[r2SCAN+rVV10//rev-vdW-DF2] CCHCHCHCCHC* + O* -> CCHCCHCHCC* + OH* on Ru (10-11) (remark: the same calculation in rev-vdW-DF2 missed its lab check): activation barrier with respect to the separately adsorbed reactants = 1.84 eV
[rev-vdW-DF2] the reaction CH3OH* + F* → CH3O* + HF* on Ir(211) (remark: this method missed its lab check; the saddle is mainly another motion than the bond's breaking): activation barrier with respect to the separately adsorbed reactants = 0.23 eV
[optB88-vdW//rev-vdW-DF2] the reaction N2H4* + I* → NH2NH* + HI* on Mo(321) (remark: the same calculation in rev-vdW-DF2 missed its lab check): activation barrier with respect to the separately adsorbed reactants = 1.75 eV
[r2SCAN+rVV10//rev-vdW-DF2] the reaction Rh(CH2CHCHCH2)(Cp)* + H* → Rh(CH2CHCHCH2)* + CpH* on Rh(111) (remark: the same calculation in rev-vdW-DF2 missed its lab check; the saddle is only one stage's, and another may be higher; a lower path, on which other bonds change too, may exist; DFT didn't follow the whole path; the slab's lower magnetic state isn't used): activation barrier with respect to the separately adsorbed reactants = 1.68 eV
[RPBE//rev-vdW-DF2] reaction AlH(CH3)2Cl* + Ir(CO)3* → Ir(CH3)(CO)3* + AlH(CH3)Cl* on the Al/Ir-terminated IrAl(110) surface (remark: a bond is so stretched that an adsorbate may be little more than its pieces): activation barrier with respect to the separately adsorbed reactants = 1.64 eV
[r2SCAN+rVV10//rev-vdW-DF2] the reaction Al(CH3)2* + TiCl4* → Al(CH3)2Cl* + TiCl3* on Al-terminated Al3Ti(110) (remark: the same calculation in rev-vdW-DF2 missed its lab check; may include the slab's own magnetism; further bonds break past the saddle): activation barrier with respect to the separately adsorbed reactants = 0.50 eV
[optB88-vdW//rev-vdW-DF2] reaction MoO2Cl2* + H* → MoO2Cl* + HCl* on Si-terminated tetragonal MoSi2(112) precovered with 7.3 H per nm², 1.24 nm² cell (remark: the same calculation in rev-vdW-DF2 missed its lab check on clean surfaces' barriers; the surface itself rearranges; the layer rearranges into a higher form than its reference, and a lower one may exist; an adsorbed state may be short-lived; it may split as it lands; the barrier may be far too high, as the path may not begin at the reactant's lowest pose): activation barrier with respect to the separately adsorbed reactants = 2.51 eV
[RPBE//rev-vdW-DF2] reaction Co(acac)3* + H* → Co(acac)2* + Hacac* on Si-terminated CoSi2(111), Hacac: acetylacetone (enol), acac: acetylacetonate (remark: the path may rise further; only an estimate, as no saddle converged): activation barrier with respect to the separately adsorbed reactants = 0.35 eV